Computed values

## monoclinic ScO₂ (C2/m), biaxial ε∥ = -2.4%, (001) plane
hybrid DFT (HSE06) results
theoretical smallest valence-to-conduction band gap at the same k-point: 5.338 eV
avg. in-plane stress (+ = tension): -8.694 GPa

## tetragonal Ba₂Ca₄TiO₈ (I4/mmm)
MACE-MPA-0 (machine-learned potential) results
atomic volume: 17 A^3/atom

## LiAs3O8 (C2/m), -1.5% biaxial strain in the (001) plane
evGW@r2SCAN results
theoretical smallest valence-to-conduction band gap at the same k-point: 5.172 eV

## CeNi (Cmcm), -0.5% uniaxial strain along [010]
DFT (PBEsol) results
density of electronic states g(E) within roughly 0.2 eV on either side of the Fermi level: 2.174 states/eV per atom
avg. Fermi velocity vF: 1.649 10⁵ m/s
total energy per atom referenced to zero strain: 0.075 meV atom⁻¹
uniaxial stress σ (positive in tension): -0.147 GPa

## tetragonal AgZnAsO₄ (I4̄)
AM05 results
atomic volume: 15 A^3/atom

## Fe4STe3 (P4mm), +3% biaxial strain in the (001) plane
PBEsol+DMFT results
largest long-lived d-shell local moment in the paramagnetic state: 1.823 μB
largest instantaneous d-shell magnetic moment: 2.368 μB
quasi-particle mass in units of the bare band mass: 3.755

## tetragonal TiMnCo₄Pb₂ (P4/nmm)
PBEsol+DMFT results
theoretical bandgap: 0.0 eV

## TiPd2Ag4 (C2/m), at 5 GPa
DFT (r2SCAN) results
maximum first-shell Ti–neighbour separation r_max: 2.917 Å
volumetric strain: -3.548 %